First-principles data

Pb6CdSTe6 [R3m] / r²SCAN / cell volume per atom 33 Å^3/atom
Co3Al4 [I4/mmm], +0.75% biaxial strain in the (001) plane / SevenNet-0 (machine-learned potential) / cell volume per atom 13 Å^3/atom